compound & space group & theory & Voigt–Reuss–Hill shear modulus [GPa] & polycrystalline Young's modulus (Hill) [GPa] & frequency of the highest optical mode at Γ in the computed cell [1/cm] & mixing energy relative to NbMoAs$_{4}$ and TaMoAs$_{4}$ in the P2/m structure [meV atom⁻¹] & ν$_{H}$ & longitudinal sound velocity v$_{l}$ (polycrystalline) [km/s] \\
\hline
ordered Ta$_{0.5}$Nb$_{0.5}$MoAs$_{4}$ & #6 & MACE-MPA-0 (machine-learned potential) & 85.11 & 214.9 & 259.2 & -0.881 & 0.263 & 5.620 \\